Simulation summary

DD-RSH-CAM run on zinc blende boron nitride, B-site vanadium (remark: less sure for a partly filled d or f shell; this method missed its lab check) finished: double donor level (+2/+1) above Ev = 0.39 eV, double donor level (+2/+1) below Ec = 6.15 eV, donor level (+1/0) above Ev = 2.06 eV, donor level (+1/0) below Ec = 4.48 eV, acceptor level (0/-1) above Ev = 5.96 eV, acceptor level (0/-1) below Ec = 0.58 eV